DFT results

formula	theory	remark	result
interface between largely disordered Re3Ca and HfSiO4	r²SCAN with HSE06 band edges	a learned potential made the glass; doubtful	φBp 4.882 eV
La2Sr2O5/GaN interface	r²SCAN with hybrid band edges	a learned potential made the glass	hole injection barrier -0.043 eV
interface between crystalline Ir3Ni and Al2O3, interfacial oxygen 4.5 nm⁻²	r²SCAN with HSE06 band edges	a learned potential made the glass; doubtful	φBp 2.609 eV
largely disordered Zr3Ti on amorphous ZrO2 with 4.5 O/nm² between them	r²SCAN with HSE06 band edges	a learned potential made the glass; doubtful	φBp 4.327 eV
Ga2Hf2O7/GaN interface	r²SCAN with hybrid band edges	a learned potential made the glass	hole injection barrier 0.883 eV
Ta2Ti2O9/GaN interface	r²SCAN with hybrid band edges	a learned potential made the glass	hole injection barrier 1.061 eV
crystalline MoNbC2 on amorphous Al2O3 with 4.5 O/nm² between them	r²SCAN with HSE06 band edges	a learned potential made the glass; doubtful	φBp 3.876 eV
interface between Ir3Pb and HfSiO4	r²SCAN with HSE06 band edges	a learned potential made the glass; doubtful	φBp 4.352 eV
crystalline Hf3Ta on amorphous Al2O3 with 7 O/nm² between them	r²SCAN with HSE06 band edges	a learned potential made the glass; doubtful	φBp 4.824 eV
interface between Mo3Ga and HfO2	r²SCAN with HSE06 band edges	a learned potential made the glass; doubtful	φBp 3.877 eV
interface between Ca3Ru and HfO2	r²SCAN with HSE06 band edges	a learned potential made the glass; doubtful	φBp 4.581 eV
Y0.8Hf0.2O1.16N0.29/GaN interface	r²SCAN with hybrid band edges	a learned potential made the glass	hole injection barrier -0.327 eV
interface between CaMo and HfO2	r²SCAN with HSE06 band edges	a learned potential made the glass; doubtful	φBp 4.643 eV
Pb3Sn on amorphous ZrO2	r²SCAN with HSE06 band edges	a learned potential made the glass; doubtful	φBp 3.668 eV
interface between crystalline Nb3HfC4 and ZrO2, interfacial oxygen 7 nm⁻²	r²SCAN with HSE06 band edges	a learned potential made the glass; doubtful	φBp 3.981 eV
interface between largely disordered Zr3Y and ZrO2, interfacial oxygen 2 nm⁻²	r²SCAN with HSE06 band edges	a learned potential made the glass; doubtful	φBp 4.401 eV